Calculated properties

crystal & symmetry & case & theory & remark & result \\
\hline
amorphous In-Ga-Zn-O (In:Ga:Zn = 1:3:2) & - & O atom (neighbours Ga at 1.83 Å (which has 4 O), Ga at 1.84 Å (5 O), Zn at 1.98 Å (4 O); 3.17 Å from the defect) at an O vacancy holding one H (charge +1; as H on metal; the missing O was bonded to 1 In and 2 Ga; nearest metals Ga at 1.8 Å, In at 2.1 Å, Ga at 2.8 Å, Ga at 3.2 Å and Ga at 3.2 Å) & r²SCAN ΔSCF & not checked against measurements; a learned potential made the glass; without the cell's charged background, about 0.2 eV higher per unit of positive charge & O 1s core-level binding energy shift relative to the O average in the defect-free film 0.24 eV \\
HfO$_2$ with an interfacial layer of SiO$_2$ on Si$_{0.75}$Ge$_{0.25}$(001) strained to match silicon & - & O atom (bonded to 1 Si at 1.61 Å and 1 Hf at 2.01 Å with an angle of 141°; 0.1 Å into the amorphous SiO2 from the SiO2/HfO2 interface nearest the channel's lower face) in a stack & HSE06 ΔSCF & atoms' shifts narrowly missed their lab check; one small model of the interface; the alloy is an ordered stand-in & O 1s core-level shift (CLS) from the average BE inside the amorphous SiO$_2$ covering the channel's upper face -1.34 eV \\
amorphous In-Ga-Zn oxide (In:Ga:Zn = 4:1:1) & - & O atom (neighbours Ga at 1.92 Å (which has 6 O), Zn at 1.95 Å (4 O), In at 2.04 Å (6 O); 3.36 Å from the defect) at an O vacancy holding two H (charge 0; as two H on metals; the missing O was bonded to 3 In and 1 Zn; nearest metals In at 2.1 Å, In at 2.1 Å, In at 2.1 Å, In at 3.3 Å and In at 3.8 Å) & LAK ΔSCF on r²SCAN geometries & not checked against measurements; a learned potential made the glass; includes a lasting rearrangement of the glass & O 1s core-level binding energy shift relative to the O average in the defect-free film -0.18 eV \\
H/Si$_{0.5}$Ge$_{0.5}$(100)-(2×1) with two H per dimer, one on each atom & - & O atom (in C3H7O2; bonded to C, and to Si of the surface) of reacted EtCOOH (turned into C3H7O2 (with H from the slab, on Si)), θ = 0.82 nm⁻² & PBEsol ΔSCF on r²SCAN+rVV10 geometries & not checked against measurements; one random arrangement of the alloy; other products may be lower & core-level O 1s binding-energy shift (relative to O bonded to C in gaseous EtCOOH) -1.68 eV \\
amorphous InGaZnO4 of low density (4.75 g/cm³) & - & O atom (neighbours Ga at 1.85 Å (which has 4 O), Zn at 1.96 Å (4 O), In at 2.04 Å (5 O)), defect-free, quenched sample 4 & LAK ΔSCF on r²SCAN geometries & not checked against measurements; a learned potential made the glass & O 1s core-level binding energy shift relative to the O average in the defect-free film -0.47 eV \\
amorphous In-Ga-Zn oxide (In:Ga:Zn = 3:1:2) & - & O atom (neighbours Ga at 1.84 Å (which has 4 O), Ga at 1.87 Å (4 O), Ga at 2.04 Å (5 O); H at 2.11 Å; 2.11 Å from the defect) at interstitial H (charge -1; as H on metal; nearest metals In at 1.7 Å, Ga at 1.9 Å, Zn at 2.9 Å, Ga at 3.0 Å and Ga at 3.2 Å) & r²SCAN ΔSCF & not checked against measurements; a learned potential made the glass; usually not the lowest form at this charge; without the cell's charged background, about 0.2 eV higher per unit of positive charge & O 1s core-level binding energy shift relative to the O average in the defect-free film -0.06 eV \\
amorphous gallium zinc oxide with an atomic Ga:Zn ratio of 1:2 & - & O atom (neighbours Ga at 1.86 Å (which has 4 O), Ga at 1.88 Å (4 O), Zn at 2.02 Å (4 O); 3.78 Å from the defect) at an O vacancy (charge 0; the missing O was bonded to 1 Ga and 2 Zn; nearest metals Zn at 1.4 Å, Ga at 1.5 Å, Zn at 2.2 Å, Ga at 3.2 Å and Ga at 3.5 Å) & LAK ΔSCF on r²SCAN geometries & not checked against measurements; a learned potential made the glass & O 1s core-level binding energy shift relative to the O average in the defect-free film 0.52 eV \\
SiO$_2$/Si(110) (model 2) & - & O atom (bonded to 2 Si at 1.62 to 1.65 Å with an angle of 150°; 3.5 Å from the defect's centre; 0.1 Å into the amorphous SiO2 from the interface) at a Si dangling bond (backed by three Si, a centre of the Pb family) (charge 0; spin moment 1 μB; 1.2 Å into the Si from the interface) in a stack & r²SCAN ΔSCF on HSE06 geometries & atoms' shifts narrowly missed their lab check; one small model of the interface; the mean of any spin-split line & O 1s core-electron binding energy shift (ΔCEBE), zeroed at the interior average of the amorphous SiO$_2$ film without the defect -1.00 eV \\
TiN(111) covered by 2/3 ML O + 1/3 ML OH, both on the N sites that continue the bulk lattice & - & O atom (in C4H8O; bonded to C, and to 3 Ti of the surface) of reacted butanal (turned into C4H9O2 (with OH from the slab, on Ti)), θ = 1.08 nm⁻² & r²SCAN ΔSCF on r²SCAN+rVV10 geometries & not checked against measurements; an idealized termination; other products may be lower & core-level O 1s binding-energy shift (relative to O bonded to C in gaseous butanal, after adding the adsorbate-free surface's work function) -3.02 eV; initial-state part of the O 1s shift (relative to O bonded to C in gaseous butanal, after adding the adsorbate-free surface's work function) 0.42 eV; final-state (screening) part of the O 1s shift (relative to O bonded to C in gaseous butanal, after adding the adsorbate-free surface's work function) -3.44 eV \\
Al$_2$O$_3$/Si(001) stack & - & O atom (bonded to 1 Si at 1.69 Å and 2 Al at 1.83 to 1.90 Å; 1.0 Å into the amorphous Al2O3 from the interface) in a stack & HSE06 ΔSCF & atoms' shifts narrowly missed their lab check; one small model of the interface & O 1s core-level shift with respect to the mean binding energy in the a-Al$_2$O$_3$ interior 0.80 eV \\
rutile SnO2 & P42/mnm & Rh on Sn's site, charge -1, atom: O with 2 Sn at 2.03 to 2.04 Å and 1 Rh at 2.05 Å, 2.1 Å from the defect & r²SCAN ΔSCF & such values missed their lab check & ΔBE(O 1s) vs. defect-free bulk -0.74 eV; initial-state O 1s binding-energy shift with respect to the pristine crystal -0.55 eV; core-hole screening component of the oxygen 1s XPS chemical shift vs. the defect-free crystal -0.19 eV \\
amorphous SiO2 with 4.1 OH per nm² & - & O atom (in C2H8NOSi; bonded to H and Si; accepting an H bond from O, donating an H bond to O) of the adsorbed product of the step O-SiH(NMe2)2* + H2O → O-SiH(NMe2)(OH)* + HNMe2 (earlier: SiH(NMe2)3 binds at O-H and loses NMe2 as HNMe2), coverage 0.69 per nm² & HSE06 ΔSCF on r²SCAN+rVV10 geometries & not checked against measurements; one small patch, and a learned potential made the glass; the surface is metastable, as it has a lower form; the product may have lower forms & O 1s chemical shift referenced to the oxygen atom bonded to 2 H in the free H$_2$O molecule -1.86 eV \\